DFT results

crystal & system & functional & remark & initial-state O 1s binding-energy shift (relative to its element's mean in the defect-free film) [eV] & initial-state O 1s binding-energy shift (relative to the same atom without the defect) [eV] \\
\hline
amorphous InGaZnO4 of low density (4.75 g/cm³) & O atom (bonded to 1 In and 2 Zn; 3.89 Å from the defect) at interstitial H (charge -1; as H on metal; nearest metals Ga at 1.6 Å, Zn at 2.4 Å, Ga at 3.3 Å, Zn at 3.4 Å and Zn at 3.5 Å) & r2SCAN meta-GGA & not checked against measurements; a learned potential made the glass; usually not the lowest form at this charge; without the cell's charged background, about 0.2 eV higher per unit of positive charge; with the core hole its sign may differ & -0.23 & 0.04 \\
amorphous In-Ga oxide (In:Ga = 1:1) & O atom (bonded to 3 In and 1 Ga; 2.70 Å from the defect) at an O vacancy (charge 0; the missing O was bonded to 3 In and 1 Ga; nearest metals Ga at 1.7 Å, In at 2.0 Å, In at 2.5 Å, In at 2.7 Å and In at 3.2 Å) & r2SCAN meta-GGA & not checked against measurements; a learned potential made the glass; it may ionize in a larger cell; with the core hole its sign may differ & 0.14 & 0.09 \\
amorphous InGaO_x (In/Ga = 1/2) & O atom (bonded to 1 In and 2 Ga; 3.26 Å from the defect) at an O vacancy holding one H (charge +1; as H on metal; the missing O was bonded to 4 In; nearest metals In at 2.1 Å, In at 2.2 Å, In at 2.3 Å, Ga at 3.3 Å and In at 3.6 Å) & r2SCAN meta-GGA & not checked against measurements; a learned potential made the glass; without the cell's charged background, about 0.2 eV higher per unit of positive charge; with the core hole its sign may differ & 0.06 & -0.10 \\
amorphous In-Ga-Zn oxide (In:Ga:Zn = 1:3:2) & O atom (bonded to 1 In, 1 Ga and 1 Zn; 3.21 Å from the defect) (the lower in shift of 2 such) at an O vacancy (charge +2; the missing O was bonded to 2 Ga and 1 Zn; nearest metals Ga at 2.3 Å, Zn at 2.7 Å, Ga at 3.2 Å, Ga at 3.4 Å and Zn at 3.5 Å) & r2SCAN meta-GGA & not checked against measurements; a learned potential made the glass; without the cell's charged background, about 0.2 eV higher per unit of positive charge; with the core hole its sign may differ & -0.09 & 0.04 \\
amorphous mixed oxide of indium, gallium and zinc in the atomic proportions 3:2:1 & O atom (bonded to 3 In and 1 Zn; 3.55 Å from the defect) at interstitial H (charge -1; as a hydroxyl; nearest metals Ga at 2.4 Å, Zn at 2.6 Å, In at 2.7 Å, Ga at 2.8 Å and In at 2.9 Å) & r2SCAN meta-GGA & not checked against measurements; a learned potential made the glass; it may ionize in a larger cell; metals trap two of the electrons, and in HSE06 such forms are almost never as stable as charge +1; without the cell's charged background, about 0.2 eV higher per unit of positive charge; with the core hole its sign may differ & 0.34 & -0.11 \\
amorphous InGaO_x (In/Ga = 1/5) & O atom (bonded to 2 Ga; to 3 Ga without the defect; 3.50 Å from the defect) at interstitial H (charge +1; as a hydroxyl; nearest metals Ga at 2.3 Å, Ga at 2.4 Å, Ga at 2.5 Å, Ga at 2.8 Å and Ga at 3.4 Å) & r2SCAN meta-GGA & not checked against measurements; a learned potential made the glass; includes a lasting rearrangement of the glass; without the cell's charged background, about 0.2 eV higher per unit of positive charge; with the core hole its sign may differ & -0.39 & -0.17 \\
amorphous mixed oxide of indium, gallium and zinc in the atomic proportions 1:4:1 & O atom (bonded to 1 In, 2 Ga and 1 Zn; 3.21 Å from the defect) at interstitial H (charge -1; as H on metal; nearest metals Zn at 1.6 Å, Ga at 1.8 Å, Ga at 2.7 Å, Ga at 3.4 Å and Ga at 3.4 Å) & r2SCAN meta-GGA & not checked against measurements; a learned potential made the glass; usually not the lowest form at this charge; without the cell's charged background, about 0.2 eV higher per unit of positive charge; with the core hole its sign may differ & -0.21 & -0.14 \\
amorphous mixed oxide of indium, gallium and zinc in the atomic proportions 2:1:2 & O atom (bonded to 2 Ga and 1 Zn; 2.58 Å from the defect) at interstitial H (charge -1; as H on metal; nearest metals Ga at 1.6 Å, Ga at 2.1 Å, Zn at 2.9 Å, Ga at 3.2 Å and Ga at 3.2 Å) & r2SCAN meta-GGA & not checked against measurements; a learned potential made the glass; usually not the lowest form at this charge; without the cell's charged background, about 0.2 eV higher per unit of positive charge; with the core hole its sign may differ & -0.38 & -0.03 \\
amorphous mixed oxide of indium, gallium and zinc in the atomic proportions 3:1:1 & O atom (bonded to 2 In and 1 Zn; 3.66 Å from the defect) at an O vacancy holding one H (charge +1; as H on metal; the missing O was bonded to 1 In and 3 Zn; nearest metals Zn at 2.0 Å, Zn at 2.1 Å, Zn at 2.4 Å, In at 2.5 Å and In at 3.0 Å) & r2SCAN meta-GGA & not checked against measurements; a learned potential made the glass; without the cell's charged background, about 0.2 eV higher per unit of positive charge; with the core hole its sign may differ & -0.29 & 0.01 \\
a-Ga$_2$O$_3$ & O atom (bonded to 3 Ga; 3.90 Å from the defect) at interstitial H (charge -1; as H on metal; nearest metals Ga at 1.5 Å, Ga at 1.9 Å, Ga at 2.9 Å, Ga at 3.2 Å and Ga at 3.3 Å) & r2SCAN meta-GGA & not checked against measurements; a learned potential made the glass; usually not the lowest form at this charge; without the cell's charged background, about 0.2 eV higher per unit of positive charge; with the core hole its sign may differ & -0.45 & -0.19 \\
amorphous In-Zn oxide (In:Zn = 1:3) & O atom (bonded to 1 In and 3 Zn; 3.37 Å from the defect) at interstitial H (charge +1; as a hydroxyl; nearest metals Zn at 2.1 Å, Zn at 2.4 Å, In at 2.6 Å, In at 2.7 Å and Zn at 2.7 Å) & r2SCAN meta-GGA & not checked against measurements; a learned potential made the glass; includes a lasting rearrangement of the glass; without the cell's charged background, about 0.2 eV higher per unit of positive charge; with the core hole its sign may differ & 0.33 & 0.47 \\
amorphous mixed oxide of indium, gallium and zinc in the atomic proportions 3:1:2 & O atom (bonded to 1 In and 3 Zn; 3.20 Å from the defect) at interstitial H (charge -1; as a hydroxyl; nearest metals Zn at 2.5 Å, Ga at 2.9 Å, In at 2.9 Å, Ga at 2.9 Å and In at 3.0 Å) & r2SCAN meta-GGA & not checked against measurements; a learned potential made the glass; it may ionize in a larger cell; metals trap two of the electrons, and in HSE06 such forms are almost never as stable as charge +1; without the cell's charged background, about 0.2 eV higher per unit of positive charge; with the core hole its sign may differ & 0.02 & 0.34 \\
amorphous mixed oxide of indium, gallium and zinc in the atomic proportions 1:1:4 & O atom (bonded to 4 Zn; 3.87 Å from the defect) at interstitial H (charge -1; as H on metal; nearest metals Ga at 1.6 Å, Zn at 2.6 Å, Zn at 2.9 Å, Zn at 3.0 Å and Zn at 3.0 Å) & r2SCAN meta-GGA & not checked against measurements; a learned potential made the glass; usually not the lowest form at this charge; without the cell's charged background, about 0.2 eV higher per unit of positive charge; with the core hole its sign may differ & 0.10 & 0.00 \\
amorphous mixed oxide of indium, gallium and zinc in the atomic proportions 1:2:1 & O atom (bonded to 1 In and 2 Ga; 3.13 Å from the defect) at interstitial H (charge -1; as H on metal; nearest metals Ga at 1.6 Å, Zn at 2.1 Å, Ga at 2.7 Å, Ga at 3.1 Å and Ga at 3.2 Å) & r2SCAN meta-GGA & not checked against measurements; a learned potential made the glass; usually not the lowest form at this charge; includes a lasting rearrangement of the glass; without the cell's charged background, about 0.2 eV higher per unit of positive charge; with the core hole its sign may differ & -0.44 & -0.23 \\
amorphous mixed oxide of indium, gallium and zinc in the atomic proportions 1:3:6 & O atom (bonded to 1 Ga and 3 Zn; 3.67 Å from the defect) at an O vacancy (charge 0; the missing O was bonded to 1 Ga and 3 Zn; nearest metals Zn at 2.1 Å, Zn at 2.1 Å, Zn at 2.5 Å, Ga at 2.6 Å and Ga at 3.1 Å) & r2SCAN meta-GGA & not checked against measurements; a learned potential made the glass; with the core hole its sign may differ & 0.37 & 0.12 \\
amorphous InZnO_x (In/Zn = 2/1) & O atom (bonded to 2 In and 1 Zn; 3.58 Å from the defect) at interstitial H (charge -1; as H on metal; nearest metals In at 1.8 Å, In at 1.9 Å, Zn at 2.9 Å, In at 3.0 Å and Zn at 3.4 Å) & r2SCAN meta-GGA & not checked against measurements; a learned potential made the glass; usually not the lowest form at this charge; without the cell's charged background, about 0.2 eV higher per unit of positive charge; with the core hole its sign may differ & 0.09 & 0.01 \\